Q: What does r2SCAN+U give for NaCoC2O6 (No. 148)?
A: The size of the Co NMR quadrupolar coupling CQ is 10.4 MHz, the position of the highest-frequency peak in the cobalt NQR spectrum is 2.23 MHz, the C-site Vzz is 2.94 ×10²¹ V/m², the asymmetry parameter η of the C EFG tensor is 0.00, the O-site Vzz is 12.7 ×10²¹ V/m² and the asymmetry parameter η of the O EFG tensor is 0.88.

Task: estimate the r2SCAN result for InNb4B2S (No. 187).
Answer: size of the B NMR quadrupolar coupling CQ 0.109 MHz, position of the highest-frequency peak in the boron NQR spectrum 0.055 MHz, S-site Vzz 1.62 ×10²¹ V/m², asymmetry parameter η of the S EFG tensor 0.00, size of the S NMR quadrupolar coupling CQ 2.72 MHz and position of the highest-frequency peak in the sulfur NQR spectrum 1.36 MHz